Simulation summary

A Zn atom (neighbours O at 1.92, 1.93 and 2.01 Å; H at 1.66 Å; nearest metal Zn at 2.93 Å; 1.66 Å from the defect) at interstitial H (charge -1; as H on metal; nearest metals Zn at 1.7 Å, Zn at 1.7 Å, Ga at 2.8 Å, Zn at 3.4 Å and Ga at 3.5 Å) in amorphous InGaZnO4 was studied in r²SCAN (remark: not checked against measurements; a learned potential made the glass; usually not the lowest form at this charge; includes a lasting rearrangement of the glass; without the cell's charged background, about 0.2 eV higher per unit of positive charge; with the core hole its sign may differ), where its initial-state Zn 1s binding-energy shift (relative to its element's mean in the defect-free film) equals -0.01 eV and its initial-state Zn 1s binding-energy shift (relative to the same atom without the defect) equals 0.04 eV.